DFT results

formula  case  functional  remark  Bader charge on Br in the core-hole state, including the charge of the hole [e]  Bader electron gain ΔN of the adsorbate in response to core ionization (overestimates the transferred charge)
hydroxyl-covered hexagonal La2O3(0001) bearing 10.0 OH groups per square nanometer  Br atom (bonded to 2 La of the surface; accepting 2 H bonds from O) of reacted HBr (split into Br (on La) and H (on O)), coverage 0.83 × 10¹⁴ cm⁻²  r2SCAN on r2SCAN+rVV10 geometries  one of several forms of this termination; the surface is metastable, as it has a lower form; other products may be lower; a little less sure, as it converged slowly  0.02  0.20